Q: What does r²SCAN+rVV10 give for 2D SnSiSe2 (SnS prototype), top Si+Se, bottom Sn+Se (fixed-cell uniform switching path, s the path length in the coordinates of every atom) (remark: not checked against measurements; the gap closes away from the polar form, so it's sensitive to the k-mesh)?
A: The energy at s = 0.3 Å relative to the initial state is 118.8 meV per 4-atom cell, the energy at s = 0.73 Å relative to the initial state is 267.6 meV per 4-atom cell, the energy at s = 1.04 Å relative to the initial state is 225.5 meV per 4-atom cell, the energy at s = 1.35 Å relative to the initial state is 217.9 meV per 4-atom cell, the energy at s = 1.71 Å relative to the initial state is 239.6 meV per 4-atom cell and the energy at s = 2.04 Å relative to the initial state is 450.1 meV per 4-atom cell.